Calculated properties

We ran HSE06 on La on Al's site next to Zn on Al's site in α-Al2O3 [R-3c] (charge 0, spin 1/2, about C1 symmetry, nucleus: O with 2 Al at 1.87 to 1.91 Å, 1 Zn at 2.06 Å, 1 O at 2.14 Å and 1 La at 2.19 Å, 2.14 Å from the atom with the most spin) and found that its isotropic ¹⁷O hyperfine constant A_iso is -78.0 MHz, its anisotropic ¹⁷O hyperfine coupling constant b (A∥ = a + 2b) is -58.9 MHz, its e²qQ/h for ¹⁷O is -5.36 MHz, its EFG asymmetry parameter η is 0.71, its Voronoi atomic spin population ρ is 0.347 electrons and its net s-electron spin within the atom's projector augmented-wave sphere is 0.012 electrons. When the S_O–Fᵢ center in baddeleyite-type hafnia (charge 0, spin 1/2, on the O site with 3 Hf at a mean 2.08 Å, about C1 symmetry, nucleus: O with 4 Hf at 2.16 to 2.31 Å, 2.94 Å from the atom with the most spin) is calculated with PBEsol on HSE06 geometries (remark: this charge is never the stable one), the isotropic ¹⁷O hyperfine constant A_iso is -9.04 MHz, the anisotropic ¹⁷O hyperfine coupling constant b (A∥ = a + 2b) is -3.25 MHz and the Voronoi atomic spin population ρ is 0.024 electrons. When the La_Zr–Nb_Zr center in monoclinic zirconium dioxide [P2₁/c, No. 14] (charge -1, spin 1/2, about C1 symmetry, nucleus: O with 1 Nb at 2.04 Å and 2 Zr at 2.10 to 2.14 Å, 2.04 Å from the atom with the most spin) is calculated with DD-PBE0 on HSE06 geometries, the isotropic ¹⁷O hyperfine constant A_iso is 3.15 MHz, the anisotropic ¹⁷O hyperfine coupling constant b (A∥ = a + 2b) is -3.65 MHz, the e²qQ/h for ¹⁷O is -1.66 MHz and the Voronoi atomic spin population ρ is 0.031 electrons.